The (0 0 1) surface plane of rock-salt YN [Fm-3m, #225] (12.3-Å-thick slab) was studied in WC (remark: doubtful: it includes the strain energy of another functional's geometry), where its surface energy per unit area equals 1.22 J/m².

Cadmium-site magnesium (site 4 of 5) in Cd5In3 [P3m1, #156] (Mg doping level: 20%) was studied in DFT-PBEsol, where its DOS near EF (about ±0.4 eV) equals 0.397 states/eV per atom.

ZnHgTe2 [P-4m2, #115] was studied in DFT-PBEsol, where its ω_max(Γ) of the simulation cell equals 173.8 cm^-1 and its energy of mixing ΔE_mix (reference states: HgTe and ZnTe, both in space group F-43m) equals 12.47 meV per atom.

Within PET-OMat-S (machine-learned potential), the (11-20) surface of Al2PSb [P3m1] (18.4 Å film) is found to have a surface energy per unit area of 0.41 J/m².

Within WC, AgTeSe2 [I4/mmm, #139] (remark: doubtful: it includes the strain energy of another functional's geometry) is found to have a formation energy from the elements of -0.02 eV per atom.

The (11-20) surface plane of InGaP2 [P3m1, #156] (8.1-Å-thick slab) was studied in DFT-PBE, where its ⟨dNN⟩ equals 2.405 angstrom, its slab thickness between the outermost nuclei equals 6.733 angstrom and its closest atom–atom distance equals 2.327 angstrom.

The (1 0 0) surface plane of NbWSi4 [C2/m, #12] (12.1-Å-thick slab) was studied in PET-MAD-S 1.6 (machine-learned potential), where its surface energy per unit area equals 2.04 J/m².

Within DFT-PBEsol, gallium-site tin (next to 3 As and 1 Sb) in InGa2AsSb2 [P3m1, #156] (1 out of 8) is found to have a lattice parameter a of 4.370 angstrom, a c of 10.64 angstrom, an avg. dopant–NN distance (4 neighbors) of 2.772 angstrom and a volumetric strain based on volume per atom of 2.590 %.